[PBE+D3(BJ)] Ca4P2O [I4/mmm], (100) surface, 4.5 Å film: ionisation energy = 3.10 eV
[GGA-PBE] WSiGe [Pmmn], Zr substituting for W (next to 6 Ge and 4 Si), 1 in 8: unit-cell parameter a = 3.300 angstrom, b-axis length = 8.150 angstrom, lattice constant c = 6.640 angstrom, average of the 10 shortest interatomic distances from the doping site = 2.761 angstrom, relative change in volume per atom = 2.303 %
[RPBE] TaNb2N3 [R32] (remark: doubtful: it includes the strain energy of another functional's geometry): formation energy = -0.97 eV per atom
[HSE] defect chalcopyrite zinc indium selenide, neutral vacancy on the zinc sublattice (V_Zn), under -1% of biaxial strain in the (001) plane, 35-atom cell (remark: doubtful): total magnetization of the cell = 2 Bohr magnetons, maximum local spin moment = 0.215 Bohr magnetons
[r²SCAN] GeSiO4 [Pmn21], (010) surface, 17.3 Å film (remark: doubtful: it includes the strain energy of another functional's geometry): γ_surf = 1.08 J/m^2
[GGA-PBEsol] hexagonal Al2CoZr6 [P-62m, no. 189]: density of states within about 0.4 eV of the Fermi energy = 1.039 states/eV per atom
[GGA-PBE] orthorhombic ZrBaGe2 [Pmn21, no. 31]: density of states within about 0.2 eV of the Fermi energy = 0.592 states/eV per atom
[GGA-PBEsol] monoclinic ScInO3 [C2/m, no. 12]: unit-cell parameter a = 11.96 angstrom, b-axis length = 3.212 angstrom, lattice constant c = 6.825 angstrom, mass density = 5.477 g cm⁻³, mean nearest-neighbour (NN) spacing = 2.050 angstrom, ∠(a, c) of the conventional cell = 106.0 degrees
[GGA-PBEsol] orthorhombic NiFeB2 (010) [Pmn21, no. 31], 15.3 Å film: γ_surf = 2.81 J/m^2
[LAK] YInN2 [I41/amd], (001) surface, 4.6 Å film: ionisation energy = 3.74 eV
[r²SCAN+rVV10] monoclinic thorium titanate [C2/c, no. 15], substitutional manganese on the titanium site (Mn_Ti), 1 in 8: total magnetization of the cell = 3 Bohr magnetons, maximum local spin moment = 2.469 Bohr magnetons
[GGA-PBE] LiP5 [Pna21], Si substituting for P (site 5 of 5), 1 in 20: substitution energy E_sub = 1.33 eV